DFT results

crystal & symmetry & theory & cell volume per atom [Å³ per atom] \\
\hline
scandium bismuth aluminum oxide (ScBiAl$_2$O$_6$) & R3, rhombohedral & PET-OMAD-S (machine-learned potential) & 10.4 \\